First-principles data

Q: What does rev-vdW-DF2//r2SCAN+rVV10 give for tetrakis(dimethylamido)zirconium adsorbed on a full inhibitor layer of acetic acid (bound by AcOH + OH* → C2H3O2* + H2O; 3.4 per nm²) on amorphous SiO<sub>2</sub> surface with an OH density of 4.1 nm⁻² (1.45 nm² cell) (remark: not checked against measurements; one patch of a glass that a learned potential made; the slab has a lower form)?
A: The non-dissociative adsorption energy (negative if bound) is -0.87 eV.